Computed values

[r2SCAN+U] Zn2Mn2Nb2O9 (space group P-3c1): rms thermal displacement of O atoms parallel to c at 298 K = 0.097 angstrom, square root of the mean-square displacement (MSD) of O along an axis normal to c at 298 K = 0.082 angstrom